Crystal; Symmetry; Case; Functional; Remark; Result
ZrO2(-111) (monoclinic, hydroxylated, bridging OH at 4.5 nm⁻²); -; "C atom (in C6H18N3O3Zr; bonded to 2 H, N and O) of the adsorbed product of the step O-Zr(NMe2)3* + O3 → O-Zr(NMe2)2(NMeCH2-OOOH)* (earlier: Zr(NMe2)4 binds at O-H and loses NMe2 as HNMe2), coverage = 0.75/nm2"; r2SCAN ΔSCF on r2SCAN+rVV10 geometries; "not checked against measurements; the product may have lower forms"; "core-electron binding-energy shift, C 1s, relative to C bonded to 3 H and N in Zr(NMe2)4 gas, averaged over 8 such sites 0.89 eV; initial-state part of the C 1s shift (relative to C bonded to 3 H and N in gaseous Zr(NMe2)4, a mean over 8 such atoms) 2.14 eV; core-hole screening (final-state) term of the C 1s binding energy shift w.r.t. C with 3 H and one N neighbors in gas-phase TDMAZ, a mean over 8 such atoms -1.25 eV"
F-covered anatase TiO2(101) surface with 5.2 nm⁻² terminal and 5.2 nm⁻² bridging F; -; C atom (bonded to 2 O and C) of intact adsorbed acetic acid, coverage = 0.86/nm2; PBEsol ΔSCF on r2SCAN+rVV10 geometries; "not checked against measurements; less sure, as electrons probably drifted into a level that the hole pulls down"; C 1s core-level shift with respect to C bound to 2 O and another C in gaseous AcOH 0.51 eV
OH-terminated amorphous InGaZnO4 (6.9 OH nm⁻²); -; "C atom (in C6H17HfN2O; bonded to 3 H and C; one of 2 alike) of the adsorbed product of the step O-Hf(NEtMe)3* + H2O → O-Hf(NEtMe)2(OH)* + HNEtMe (earlier: Hf(NEtMe)4 binds at O-H and loses NEtMe as HNEtMe), coverage = 0.86/nm2"; r2SCAN ΔSCF on r2SCAN+rVV10 geometries; "not checked against measurements; one small patch, and a learned potential made the glass; the surface is metastable, as it has a lower form; the product may have lower forms"; "C 1s CLS (ref.: C bonded to 3 H and 1 C in gaseous Hf(NMeEt)4) -1.10 eV; initial-state contribution to the C 1s core-level shift relative to C bonded to 3 H and C in gaseous Hf(NEtMe)4 -0.27 eV; C 1s core-level shift, final-state (screening) term, referenced to C bound to 3 H and C in gaseous TEMAH -0.83 eV"
hydroxylated monoclinic HfO2(-111) surface (2.3 terminal OH/nm², 2.3 bridging OH/nm²); -; "C atom (in C8H20N2OTa; bonded to 3 H and C; C-C 1.53 Å; one of 3 alike) of the adsorbed product of the step O-Ta(NtBu)(NEt2)2* + H2O → O-Ta(NtBu)(NEt2)(OH)* + HNEt2 (earlier: Ta(NtBu)(NEt2)3 binds at O-H and loses NEt2 as HNEt2), coverage = 0.76/nm2"; r2SCAN ΔSCF on r2SCAN+rVV10 geometries; "not checked against measurements; the product may have lower forms"; "core-level C 1s binding-energy shift (relative to C bonded to 3 H and C in gaseous Ta(NtBu)(NEt2)3, C-C 1.53 Å) -0.18 eV; initial-state part of the C 1s shift (relative to C bonded to 3 H and C in gaseous Ta(NtBu)(NEt2)3, C-C 1.53 Å) 0.62 eV; final-state (screening) part of the C 1s shift (relative to C bonded to 3 H and C in gaseous Ta(NtBu)(NEt2)3, C-C 1.53 Å) -0.80 eV"
4H-silicon carbide; P63mc; scandium–fluorine defect pair (Sc_Si–F_i), 4H polytype, charge -2, on the Si site with 4 C at 1.88 to 1.89 Å, atom: C with 3 Si at 1.77 to 1.87 Å, 1 Sc at 2.15 Å and 1 F at 2.25 Å, 2.1 Å from the defect; HSE06 ΔSCF on r2SCAN geometries; such values missed their lab check; "C 1s binding energy shift with respect to the corresponding site in the pristine bulk -2.19 eV; C 1s core-level binding energy shift relative to the average over C sites in the perfect crystal -2.22 eV"
gallium(III) arsenide; -; carbon–gallium defect pair (C_As–Ga_As), charge +1, atom: C with 4 Ga at 2.00 to 2.05 Å, part of the defect; PBEsol ΔSCF on r2SCAN geometries; "such values missed their lab check; the ground state's spin is unsure; one k-point can split like atoms by about 0.3 eV; less sure, as charge may have moved towards the hole"; C 1s XPS chemical shift vs. C on the As site (q = -1) 0.31 eV
bare β-Si3N4(0001); -; "C atom (bonded to 3 H and C; 2.3 Å above the adsorbate-free surface's top heavy atom) of intact adsorbed SiH2(NHtBu)2, coverage 0.67 per nm²"; r2SCAN ΔSCF on r2SCAN+rVV10 geometries; "not checked against measurements; the surface is metastable, as it has a lower form; partly dissociated, with a bond stretched by over 18%; at best metastable, as a reacted form is lower"; "core-level C 1s binding-energy shift (relative to C bonded to 3 H and C in gaseous SiH2(NHtBu)2) -0.52 eV; initial-state part of the C 1s shift (relative to C bonded to 3 H and C in gaseous SiH2(NHtBu)2) 0.53 eV; final-state (screening) part of the C 1s shift (relative to C bonded to 3 H and C in gaseous SiH2(NHtBu)2) -1.05 eV"
(101)-oriented α-cristobalite SiO2 with 4.9 × 10¹⁴ surface NH2 groups/cm²; -; "C atom (in C4H10AlO; bonded to H, O and 2 C) of the adsorbed product of the step N-H* + AlMe2(OiPr) → N-AlMe(OiPr)* + CH4, coverage = 0.61/nm2"; PBEsol ΔSCF on r2SCAN+rVV10 geometries; "not checked against measurements; one of several forms of this termination; the surface is metastable, as it has a lower form; the product may have lower forms"; C 1s binding energy shift relative to C bonded to H, O and 2 C in gas-phase AlMe2(OiPr) -1.51 eV
SiO2 on 4H-SiC(1-100); -; "C atom (bonded to 4 Si at 1.85 to 2.14 Å; 3.0 Å from the defect's centre; 3.8 Å into the 4H-SiC from the interface) at a C vacancy (charge -2; 5.6 Å into the 4H-SiC from the interface) in a stack"; r2SCAN ΔSCF on HSE06 geometries; "atoms' shifts narrowly missed their lab check; one small model of the interface"; C 1s core-level shift relative to the same atom in the defect-free structure -1.46 eV
H:Si0.5Ge0.5(100)-(2×1) with both atoms of every dimer singly H-terminated; -; "C atom (in C4H10AlO; bonded to H, O and 2 C) of the adsorbed product of the step Si-H* + AlMe2(OiPr) → Si-AlMe(OiPr)* + CH4, coverage = 0.82/nm2"; r2SCAN ΔSCF on r2SCAN+rVV10 geometries; "not checked against measurements; one random arrangement of the alloy; the product may have lower forms"; "C 1s binding energy shift relative to C bonded to H, O and 2 C in gas-phase AlMe2(OiPr) -1.04 eV; initial-state part of the C 1s shift (relative to C bonded to H, O and 2 C in gaseous AlMe2(OiPr)) 0.29 eV; core-hole screening contribution to the C 1s shift relative to C bonded to H, O and 2 C in gaseous dimethylaluminium isopropoxide -1.33 eV"
clean (111)-oriented Cu2O surface; -; "C atom (in C4H10AlO; bonded to H, O and 2 C) of reacted AlMe2(OiPr) (split into C4H10AlO (on Cu and O) and CH3 (on O)), coverage = 0.81/nm2"; HSE06 ΔSCF on r2SCAN+rVV10 geometries; "not checked against measurements; another termination may be more stable; the surface is metastable, as it has a lower form; includes a rearrangement of the slab; other products may be lower"; C 1s binding energy shift relative to C bonded to H, O and 2 C in gas-phase AlMe2(OiPr) -0.02 eV
bare Ru(0001) surface; -; "C atom (bonded to 3 H and C; one of 4 alike) of intact adsorbed Zr(NEtMe)4, coverage = 0.63/nm2"; PBEsol ΔSCF on r2SCAN+rVV10 geometries; not checked against measurements; core-level C 1s binding-energy shift (relative to C bonded to 3 H and C in gaseous Zr(NEtMe)4, after adding the adsorbate-free surface's work function) -0.31 eV
Ge(100)-(2×1), with one H on each dimer atom; -; "C atom (in C2H6Ga; bonded to 3 H and Ga; one of 2 alike) of the adsorbed product of the step Ge-H* + GaMe3 → Ge-GaMe2* + CH4, coverage 0.78 per nm²"; PBEsol ΔSCF on r2SCAN+rVV10 geometries; "not checked against measurements; the product may have lower forms"; C 1s binding energy shift with respect to C bound to 3 H and one Ga in gaseous trimethylgallium -1.22 eV
hydroxyl-terminated α-Al2O3(0001) at a bridging OH coverage of 15.3 nm⁻²; -; "C atom (bonded to 2 H, O and C; one of 5 alike) of intact adsorbed Nb(OEt)5, coverage = 0.73/nm2"; HSE06 ΔSCF on r2SCAN+rVV10 geometries; not checked against measurements; core-level C 1s binding-energy shift (relative to C bonded to 2 H, O and C in gaseous Nb(OEt)5) -0.86 eV
clean (10-10)-oriented AlN surface; -; C atom (bonded to 2 H and C, and to Al of the surface) of intact adsorbed AlEt3, coverage = 1.08/nm2; PBEsol ΔSCF on r2SCAN+rVV10 geometries; "not checked against measurements; partly dissociated, with a bond stretched by over 18%; at best metastable, as a reacted form is lower"; XPS chemical shift of C 1s with respect to C bound to 2 H, C and Al in gaseous triethylaluminium -0.15 eV
gaseous thiophene; -; "C atom (bonded to H and 2 C; one of 2 alike), isolated molecule"; CCSD(T) with a fixed core hole on r2SCAN+rVV10 geometries; -; C 1s chemical shift referenced to the carbon atom bonded to 4 H in the free CH4 molecule -0.39 eV